At the r2SCAN level, a Ga atom (bonded to 5 O; to 4 O without the defect; 3.61 Å from the defect) at interstitial H (charge -1; as H on metal; nearest metals In at 1.7 Å, In at 2.0 Å, Ga at 3.2 Å, Ga at 3.5 Å and In at 3.5 Å) in amorphous In-Ga-O with In:Ga = 1:1 (remark: not checked against measurements; a learned potential made the glass; usually not the lowest form at this charge; includes a lasting rearrangement of the glass; without the cell's charged background, about 0.2 eV higher per unit of positive charge; with the core hole its sign may differ) shows an initial-state Ga 1s binding-energy shift (relative to its element's mean in the defect-free film) of 0.14 eV and an initial-state Ga 1s binding-energy shift (relative to the same atom without the defect) of -0.32 eV. At the r2SCAN+rVV10 level, a free-standing (010) film of 2 cation layers cut from monoclinic (P21/c) ZrO2 (bare) (remark: not checked against measurements; it may have no barrier to the lower form; only metastable) shows a surface stress along the cell's 5.13 Å edge (positive if tensile) of 0.62 N/m, a surface stress perpendicular to the cell's 5.13 Å edge (positive if tensile) of 0.74 N/m and a magnitude of the shear surface stress along the cell's 5.13 Å edge of 1.22 N/m.